Computed values

zinc scandium selenide ZnScSe₂ (R3̄m), lattice fixed to that of MgScSe₂
functional: r2SCAN
lowest optical phonon at the zone centre (negative if imaginary): 73.39 cm⁻¹
resistivity from phonons at 300 K (in the basal plane): 74.94 μΩ cm
resistivity from phonons at 300 K (along c): 60.03 μΩ cm
electron-phonon coupling constant λ: 0.429
electrons' mean free path at 300 K: 3.754 nm

Ta-Pd compound TaPd₅ (C2/m)
functional: r2SCAN+rVV10
formation energy: -0.41 eV/atom

indium aluminum arsenide In₂AlAs₃ (P3m1)
functional: PBEsol+D3(BJ)
formation energy: -0.21 eV/atom

Ga₄AlNPAs₃ (Cm)
functional: r2SCAN
volume: 19.6 Å³/atom

ordered Ba₀.₅Sr₀.₅Mg₂ (Imm2)
functional: PET-OMat-S (machine-learned potential)
formation energy: -0.03 eV/atom

Sc₃As₂S (P3̄m1)
functional: HSE12
calculated band gap: 0.00 eV

CsCN (Pmmn)
functional: TM
volume: 30.3 Å³/atom

GeTe₂ (Fdd2), (001) plane strained biaxially by -1.5%
functional: PET-OMat-S+D3(BJ) (machine-learned potential)
lowest optical phonon at the zone centre (negative if imaginary): 15.72 cm⁻¹

vanadium nitride V₃N (P6₃22), lattice fixed to that of Fe₃N
functional: PBEsol
lowest optical phonon at the zone centre (negative if imaginary): -51.41 cm⁻¹

AlIn₃Sb₂Te₆ (C2/m)
functional: PBEsol+D3(BJ)
calculated band gap: 0.00 eV

ScZr3N (Pm-3m)
functional: PBEsol
remark: without LO-TO splitting
highest zone-center phonon: 497 cm-1

Li2CdSiSe3Te (Cm)
functional: optB88-vdW
remark: doubtful: it includes the strain energy of another functional's geometry
formation energy: -0.76 eV/atom